| Crystal | Space group | Functional | Electron density-of-states effective mass [mₑ] | Electron effective density of states (Nc) at 300 K [per cm³] | Energy difference between the first and second conduction bands [eV] | mh [mₑ] | m*_DOS,h [mₑ] | Hole effective density of states (Nv) at 300 K [per cm³] |
|---|---|---|---|---|---|---|---|---|
| Li5CuO2S | No. 123 | r2SCAN | 1.5 | 4.6e+19 | 2.22 | 2.1 | 3.5 | 1.6e+20 |
| BaBe2AsP | No. 107 | r2SCAN | 0.77 | 1.7e+19 | 0.28 | 0.35 | 0.85 | 2e+19 |
| Cs2KTlBr6 | No. 225 | r2SCAN+rVV10 | 0.44 | 7.3e+18 | 3.38 | 2.4 | 8.4 | 6.1e+20 |
| Li6NICl2 | No. 12 | r2SCAN | 0.53 | 9.6e+18 | 0.10 | 3.0 | 8.0 | 5.6e+20 |